{"compound": "amorphous SiO2 with a surface OH concentration of 4.1 × 10¹⁴ cm⁻²", "system": "etch step (*O)3SiF + H2S(g) → (*O)2SiF(SH) + *OH (H2S breaking the Si-O back bond), Si site with initial bond lengths Si-F 1.58 Å and Si-O 1.60, 1.61, 1.63 Å, breaking the 1.63 Å bond, 1.45 nm² cell", "method": "transition-state theory on HSE06-D3(BJ)//r²SCAN+rVV10 with a ωB97M-V cluster correction", "remark": "r2SCAN+rVV10 missed its lab check on barriers; one patch of a glass that a learned potential made; one site of one small amorphous model; the reference surface relaxed to a lower form; the surface is metastable, as it has a lower form", "log₁₀ of the barrier-crossing rate (s⁻¹ per free site) from the gas phase at 25 °C and 1 Torr": -26.4, "log₁₀ of the barrier-crossing rate (s⁻¹ per free site) from the gas phase at 250 °C and 1 Torr": -14.3, "log₁₀ of the barrier-crossing rate (s⁻¹ per free site) from the gas phase at 600 °C and 1 Torr": -7.6, "common logarithm of the rate coefficient in s⁻¹ for crossing the barrier from the adsorbed state at 25 °C": -23.0, "common logarithm of the rate coefficient in s⁻¹ for crossing the barrier from the adsorbed state at 250 °C": -8.2, "common logarithm of the rate coefficient in s⁻¹ for crossing the barrier from the adsorbed state at 600 °C": -0.3}
{"compound": "Si(100)-(2×1) surface with every surface dimer terminated by one H per atom", "system": "etch step (*Si)2(*SiH)SiH + NH3(g) → (*Si)(*SiH)SiH(NH2) + *SiH (NH3 breaking the Si-Si back bond), 1.18 nm² slab cell", "method": "transition-state theory on HSE06-D3(BJ)//r²SCAN+rVV10", "remark": "r2SCAN+rVV10 missed its lab check on barriers; a higher saddle may lie on the way", "log10 r (r in s⁻¹ per free site) from the gas phase at 1 Torr, 25 °C": -17.7, "log10 r (r in s⁻¹ per free site) from the gas phase at 1 Torr, 250 °C": -9.1, "log10 r (r in s⁻¹ per free site) from the gas phase at 1 Torr, 600 °C": -4.4, "log10 of the unimolecular rate constant in s⁻¹ at 25 °C, adsorbed state to transition state": -12.0, "log10 of the unimolecular rate constant in s⁻¹ at 250 °C, adsorbed state to transition state": -2.0}